Calculated properties

Formula	System	Theory	Remark	Result
bare, distorted (100) surface of cubic TaN	surface Ta atom (bonded to H and 5 N, and to Si of the adsorbate; 0.6 Å below the adsorbate-free surface's top heavy atom; one of 2 alike) beside reacted Si2H6 (split into 2 × SiH3 (on Ta)), coverage 0.65 per nm²	r2SCAN ΔSCF on r2SCAN+rVV10 geometries	its lab check passed, but had no case like this; the thin slab distorts; the surface is metastable, as it has a lower form; the slab is probably too thin, so it may be 0.4 eV off; other products may be lower	Ta 4f7/2 binding energy shift relative to the substrate peak -0.24 eV; Ta 4f7/2 core-level shift excluding final-state screening, relative to the same line of the substrate -0.35 eV; relaxation contribution to the Ta 4f7/2 chemical shift with respect to the substrate peak 0.11 eV
p(2×2)-O/Ir(111) (0.25 ML, fcc hollow)	Ta atom (bonded to 5 Cl, and to O of the surface) of intact adsorbed TaCl5, coverage 0.98 per nm²	RPBE ΔSCF on r2SCAN+rVV10 geometries	not checked against measurements; at best metastable, as a reacted form is lower; a bond of the surface opens; less sure for a transition metal in a compound	XPS chemical shift of Ta 4f7/2 vs. Ta bonded to 5 Cl in TaCl5(g) (adsorbate-free surface work function added) -3.26 eV
bare RuAl(110) surface	Ta atom (in C8H24N4Ta; bonded to 4 N, and to 2 Ru and 2 Al of the surface) of reacted Ta(NMe2)5 (split into C8H24N4Ta (on Al and Ru), C2H5N (on Al and Ru) and H (on Ru)), coverage 1.00 per nm²	PBEsol ΔSCF on r2SCAN+rVV10 geometries	not checked against measurements; other products may be lower; less sure for a transition metal in a compound	core-level Ta 4f7/2 binding-energy shift (relative to Ta bonded to 5 N in gaseous Ta(NMe2)5, after adding the adsorbate-free surface's work function) -0.47 eV
hydroxylated α-Al2O3(0001), with 15.3 bridging OH per nm²	Ta atom (bonded to 5 Cl, and to O of the surface) of intact adsorbed TaCl5, coverage 0.73 per nm²	HSE06 ΔSCF on r2SCAN+rVV10 geometries	not checked against measurements; a bond of the surface opens; less sure, as electrons probably drifted into a level that the hole pulls down; less sure for a transition metal in a compound	Ta 4f7/2 chemical shift referenced to the tantalum atom bonded to 5 Cl in the free TaCl5 molecule -2.39 eV
OH-terminated α-cristobalite SiO2(101) bearing 4.9 single Si–OH groups per square nanometer	Ta atom (in Cl3HTa; bonded to H and 3 Cl, and to 2 O of the surface) of the adsorbed product of the step O-TaCl4* + SiH4 → O-TaHCl3* + SiH3Cl (earlier: TaCl5 binds at O-H and loses Cl as HCl), coverage 0.61 per nm²	r2SCAN ΔSCF on r2SCAN+rVV10 geometries	not checked against measurements; the product may have lower forms; less sure for a transition metal in a compound	Ta 4f7/2 chemical shift referenced to the tantalum atom bonded to 5 Cl in the free TaCl5 molecule -1.19 eV; initial-state component of the Ta 4f7/2 binding energy shift with respect to Ta coordinated by 5 Cl atoms in gaseous TaCl5 -0.59 eV; final-state contribution to the Ta 4f7/2 core-level shift relative to Ta bonded to 5 Cl in gas-phase TaCl5 -0.60 eV
Ru(0001)-p(2×2)-O (θ = 1/4, hcp sites)	Ta atom (bonded to 5 F, and to O of the surface) of intact adsorbed TaF5, coverage 0.99 per nm²	r2SCAN ΔSCF on r2SCAN+rVV10 geometries	not checked against measurements; less sure for a transition metal in a compound	XPS chemical shift of Ta 4f7/2 vs. Ta bonded to 5 F in TaF5(g) (adsorbate-free surface work function added) -4.17 eV; tantalum 4f7/2 chemical shift (initial-state part, relative to tantalum bonded to 5 F in TaF5 vapour, after adding the work function of the surface without adsorbates) -0.64 eV; screening contribution to the Ta 4f7/2 binding energy shift with respect to Ta bound to 5 F in gaseous TaF5, with the work function of the adsorbate-free surface added -3.53 eV
clean amorphous InGaZnO4 surface	Ta atom (in C8H24N4Ta; bonded to 4 N, and to O of the surface) of the adsorbed product of the step Ta(NMe2)5 → Ta(NMe2)4* + NMe2*, coverage 0.86 per nm²	HSE06 ΔSCF on r2SCAN+rVV10 geometries	not checked against measurements; one small patch, and a learned potential made the glass; the product may have lower forms; less sure for a transition metal in a compound	core-level Ta 4f7/2 binding-energy shift (relative to Ta bonded to 5 N in gaseous Ta(NMe2)5) 1.46 eV
clean C54-TiSi2(001) slab	Ta atom (bonded to 5 Cl, and to 2 Si and 2 Ti of the surface) of intact adsorbed TaCl5, coverage 0.64 per nm²	PBEsol ΔSCF on r2SCAN+rVV10 geometries	not checked against measurements; the thin slab distorts; the surface is metastable, as it has a lower form; at best metastable, as a reacted form is lower; less sure for a transition metal in a compound	XPS chemical shift of Ta 4f7/2 vs. Ta bonded to 5 Cl in TaCl5(g) (adsorbate-free surface work function added) -5.98 eV
gaseous tantalum pentaiodide (TaI5)	Ta atom (bonded to 5 I), isolated molecule	RPBE ΔSCF on r2SCAN+rVV10 geometries	its lab check passed, but lacked some of these elements; less sure for a transition metal in a compound	Ta 4f7/2 chemical shift referenced to the tantalum atom bonded to 5 Cl in the free TaCl5 molecule -1.57 eV